Simulation summary

Calculations on a freestanding Hf0.5Zr0.5O2 membrane with (110) faces and 8 cation layers, derived from the monoclinic P21/c polymorph (alternately stacked Hf and Zr planes, 2 F replacing one O at a coverage of 3 substitution(s) per 38 Å² cell on each face) with r2SCAN+rVV10 (remark: not checked against measurements) yield a mean bond length of F bound to 1 cation (at the face with the higher vacuum level) of 1.88 Å, a mean Bader charge of F bound to 1 cation (at the face with the higher vacuum level) of -0.65 e, a mean bond distance from F to its 2 nearest-neighbor cations at the surface where the vacuum level is higher of 2.15 Å, an average partial charge (Bader) of F with cation coordination number 2 at the higher-vacuum-level termination of -0.75 e, a mean bond distance from O to its 3 nearest-neighbor cations at the surface where the vacuum level is higher of 2.08 Å and an average partial charge (Bader) of O with cation coordination number 3 at the higher-vacuum-level termination of -1.28 e.

Calculations on the reaction Mo(CH3)Cl* → MoCl* + CH3* on Mo(110) with optB88-vdW//rev-vdW-DF2 (remark: this method puts whole depositions too far uphill) yield a surface reaction energy ΔE, each adsorbate in its own cell of 0.12 eV.

With r2SCAN, we obtain for the Mo_Al-N_i pair in Al in Fm-3m (cell with 108 lattice sites, defect–defect distance 3.50 Å, 2 bridging host atoms, N 4-fold coordinated to Al) a closest N-Al contact of 1.83 Å.

With transition-state theory on PBE0-D3(BJ), we obtain for the gas-phase reaction SiH2I2 + HF → SiH2FI + HI (remark: not checked against measurements; the barrier from the reactants' complex may be much higher) a log10 of the pseudo-first-order rate coefficient (s⁻¹) at 200 °C under 100 Pa of the co-reactant of -7.6, a log10 of the pseudo-first-order rate coefficient (s⁻¹) at 300 °C under 100 Pa of the co-reactant of -5.7 and a log10 of the pseudo-first-order rate coefficient (s⁻¹) at 400 °C under 100 Pa of the co-reactant of -4.4.